Crystal & System & Method & Remark & avg. bond length (cation layer no. 1 from the surface, top/bottom avg.) [Å] & avg. bond length (cation layer no. 2 from the surface, top/bottom avg.) [Å] & avg. bond length (cation layer no. 3 from the surface, top/bottom avg.) [Å] \\
\hline
free-standing (110) slab of tetragonal (P42/nmc) HfO2 with 6 cation layers & Miller indices referred to a 3.6 × 3.6 × 5.2 Å cell, under +1.5% biaxial strain, clean surfaces, symmetry-constrained & r2SCAN+rVV10 & not checked against measurements; keeps its phase only while its symmetry is held & 2.084 & 2.143 & 2.139 \\
free-standing (001) slab of tetragonal (P42/nmc) ZrO2 with 6 cation layers & Miller indices referred to a 3.6 × 3.6 × 5.2 Å cell, under +3% biaxial strain, clean surfaces, symmetry-constrained & r2SCAN+rVV10 & not checked against measurements; keeps its phase only while its symmetry is held & 2.076 & 2.138 & 2.161 \\